{"formula": "single Pt atom adsorbed on Al(110)", "xc": "r2SCAN+rVV10", "remark": "this method missed its lab check on barriers; the adatom is metastable, as it's lower once it enters or rearranges the surface", "activation energy for adatom hopping in the second easiest direction [eV]": 1.885, "activation energy for adatom exchange with a surface atom [eV]": 0.559}